DFT results

crystal & symmetry & case & method & remark & result \\
\hline
ZrN & #225 & uniaxial tension along [100] superimposed on a constant hydrostatic pressure of 4 GPa, other stress components relaxed, stress and strain relative to the hydrostatic state & r²SCAN & - & stiffness of the softest long-wavelength acoustic mode at a tensile strain of 7.5% 95.5 GPa \\
MoSi2 & P6222 & C40 structure, in shear on (0001) along [01-10], other stresses relaxed & r²SCAN & treated as a metal, though r2SCAN gives it a small gap & minimum eigenvalue of the acoustic tensor at 21% shear strain 42.3 GPa \\